Calculated properties

With r²SCAN, we obtain for MgHf$_{2}$O$_{5}$ (Cmcm, no. 63) a max. Γ phonon freq. (computed cell) of 745.8 1/cm. With SevenNet-0 (machine-learned potential), we obtain for CoNi$_{2}$MgC (P4/mmm, no. 123) a max. Γ phonon freq. (computed cell) of 589.7 1/cm and a mixing enthalpy with respect to Pm$\bar{3}$m Co$_{3}$MgC and Pm$\bar{3}$m Ni$_{3}$MgC of 20.43 meV atom⁻¹. With GGA-PBEsol, we obtain for GaB7N8 (P3m1) a max. Γ phonon freq. (computed cell) of 1097 1/cm and a mixing enthalpy with respect to P63mc GaN and P63mc BN of 176.6 meV atom⁻¹. With GGA-PBEsol, we obtain for ordered Mo$_{0.75}$W$_{0.25}$O$_{2}$ (Pm$\bar{3}$m, no. 221) (remark: doubtful: the cells may be in different spin or electronic states, so their differences needn't come from the stated change) a max. Γ phonon freq. (computed cell) of 626.4 1/cm. With SOGGA11, we obtain for SnC (P42/mnm) a max. Γ phonon freq. (computed cell) of 688.7 1/cm. Calculations on PbS$_{2}$ (I4/mcm, no. 140) with GGA-PBEsol yield a max. Γ phonon freq. (computed cell) of 487.1 1/cm. With r²SCAN, we obtain for SnSi$_{2}$C (R3m, no. 160) a max. Γ phonon freq. (computed cell) of 723.0 1/cm. With r²SCAN, we obtain for Hf$_{2}$ZrN$_{4}$ (C2/m, no. 12) a max. Γ phonon freq. (computed cell) of 754.7 1/cm and a mixing enthalpy with respect to C2/m Hf$_{3}$N$_{4}$ and C2/m Zr$_{3}$N$_{4}$ of 2.898 meV atom⁻¹. Calculations on CaClAt (P4/nmm, no. 129) with rev-vdW-DF2 yield a max. Γ phonon freq. (computed cell) of 241.4 1/cm. Calculations on InAl$_{2}$GaO$_{6}$ (Cm, no. 8) with HSE yield a max. Γ phonon freq. (computed cell) of 781.2 1/cm and a mixing enthalpy with respect to Cm InAl$_{3}$O$_{6}$ and Cm InGa$_{3}$O$_{6}$ of 8.391 meV atom⁻¹. Calculations on Ca$_{3}$Mg$_{3}$N$_{4}$ (C2, no. 5) with r²SCAN yield a max. Γ phonon freq. (computed cell) of 517.2 1/cm. Calculations on Si3GeO8 (P1) with r²SCAN yield a max. Γ phonon freq. (computed cell) of 1182 1/cm and a mixing enthalpy with respect to C2 GeO$_{2}$ and C2 SiO$_{2}$ of 5.897 meV atom⁻¹. Calculations on CsKCu$_{2}$Cd$_{2}$S$_{4}$ (Cmm2, no. 35) with r²SCAN yield a max. Γ phonon freq. (computed cell) of 399.1 1/cm. With r²SCAN+D3(BJ), we obtain for Sb4Se4TeS (P2/m) a max. Γ phonon freq. (computed cell) of 208.7 1/cm and a mixing enthalpy with respect to R$\bar{3}$m Sb$_{2}$Se$_{2}$Te and R$\bar{3}$m Sb$_{2}$Se$_{2}$S of 19.34 meV atom⁻¹. With r²SCAN, we obtain for parascandolaite (KMgF$_{3}$) a max. Γ phonon freq. (computed cell) of 507.5 1/cm. Calculations on InGaAl2P2Sb2 (P2) with HSE yield a max. Γ phonon freq. (computed cell) of 382.0 1/cm and a mixing enthalpy with respect to P2221 InAlPSb and P2221 GaAlPSb of 6.463 meV atom⁻¹. Calculations on ZrTa$_{2}$PdZn$_{2}$ (I4mm, no. 107) with PET-MAD-S 1.6 (machine-learned potential) yield a max. Γ phonon freq. (computed cell) of 227.4 1/cm. With GGA-PBEsol, we obtain for ordered Ga$_{0.25}$Al$_{0.75}$Sb (Pmm2, no. 25) a max. Γ phonon freq. (computed cell) of 328.7 1/cm. Calculations on B$_{4}$As$_{3}$P (Cm, no. 8) with HISS yield a max. Γ phonon freq. (computed cell) of 787.0 1/cm and a mixing enthalpy with respect to P63mc BAs and P63mc BP of 13.30 meV atom⁻¹. Calculations on PdAlSn (F-43m) with PET-OMat-S (machine-learned potential) yield a max. Γ phonon freq. (computed cell) of 211.6 1/cm and a mixing enthalpy with respect to Fm$\bar{3}$m PdAl$_{2}$ and Fm$\bar{3}$m PdSn$_{2}$ of 7.124 meV atom⁻¹. Calculations on NbAl (Pnma, no. 62) with PET-OMAD-S (machine-learned potential) yield a max. Γ phonon freq. (computed cell) of 346.0 1/cm. Calculations on K3AuS2 (R-3c) with r²SCAN yield a max. Γ phonon freq. (computed cell) of 344.1 1/cm. With r²SCAN, we obtain for SiSe$_{2}$ (I$\bar{4}$2d, no. 122) a max. Γ phonon freq. (computed cell) of 448.5 1/cm. Calculations on Sr$_{2}$SiO$_{4}$ (Fddd, no. 70) with r²SCAN+D3(BJ)-ATM yield a max. Γ phonon freq. (computed cell) of 907.5 1/cm.